Calculated properties

Co₂CuGe₂(102) surface (No. 62)
functional: r2SCAN meta-GGA
surface energy σ: 1.26 J/m^2

MnFeSi₂(102) surface (No. 4)
functional: r2SCAN meta-GGA
surface energy σ: 1.91 J/m^2

HfGeTe₃(101) surface (No. 62)
functional: r2SCAN+rVV10
surface energy σ: 0.21 J/m^2

Li2CuSn2 (I41/amd), (102) surface
functional: r2SCAN+rVV10
surface energy σ: 0.97 J/m^2

Sb₄S₃(0001) surface (No. 166)
functional: r2SCAN+D4
surface energy σ: 0.15 J/m^2

Ca₂Au₇Al₃(101̄1) surface (No. 187)
functional: r2SCAN meta-GGA
surface energy σ: 0.85 J/m^2

Nb₂OsB₂(101) surface (No. 128)
functional: r2SCAN meta-GGA
surface energy σ: 2.72 J/m^2

BiTaO4 (Pbcn), (100) surface
functional: r2SCAN+rVV10
surface energy σ: 0.73 J/m^2

Ca₅Au₃(102) surface (No. 140)
functional: r2SCAN+rVV10
surface energy σ: 0.75 J/m^2

La3Zn3Ge2SbO14 (P3), (10-10) surface
functional: r2SCAN meta-GGA
surface energy σ: 0.88 J/m^2

LaGe (lanthanum monogermanide) (No. 63), (010) slab
functional: r2SCAN meta-GGA
surface energy σ: 0.72 J/m^2

cadmium tin phosphide chalcopyrite(103) surface
functional: r2SCAN meta-GGA
surface energy σ: 0.74 J/m^2

MgHg₂Se₃(010) surface (No. 44)
functional: r2SCAN meta-GGA
surface energy σ: 0.20 J/m^2

MgHgZn₂Se₄(110) surface (No. 121)
functional: r2SCAN meta-GGA
surface energy σ: 0.38 J/m^2

Tl₂Cu₂SnTe₄(120) surface (No. 42)
functional: r2SCAN meta-GGA
surface energy σ: 0.23 J/m^2

CaAg₂Ga(201) surface (No. 62)
functional: r2SCAN meta-GGA
surface energy σ: 0.87 J/m^2

Sc₂HfN₃(131) surface (No. 12)
functional: r2SCAN meta-GGA
surface energy σ: 1.52 J/m^2

MoSn₂(101̄0) surface (No. 180)
functional: r2SCAN+rVV10
surface energy σ: 1.45 J/m^2

MgSb₂(110) surface (No. 98)
functional: r2SCAN meta-GGA
surface energy σ: 0.41 J/m^2

LaIrCu (Imma), (013) surface
functional: r2SCAN meta-GGA
surface energy σ: 1.15 J/m^2

CaAl₂Se₄(011) surface (No. 66)
functional: r2SCAN+rVV10
surface energy σ: 0.31 J/m^2

Mg4CdS5 (R3m), (11-20) surface
functional: r2SCAN meta-GGA
surface energy σ: 0.62 J/m^2

In₃AsSe₃(101̄1) surface (No. 160)
functional: r2SCAN+rVV10
surface energy σ: 0.28 J/m^2

Sm₄RhIn(100) surface (No. 216)
functional: r2SCAN meta-GGA
surface energy σ: 1.12 J/m^2